Task: estimate the HISS result for NbRh₅(100) surface (Cmmm, No. 65) (3.8 Å slab).
Answer: WF 4.76 eV

Q: What does HSE06 give for the (11-20) surface of Sc2InS (R-3m) (7.1 Å film)?
A: The calculated energy band gap is 0.00 eV.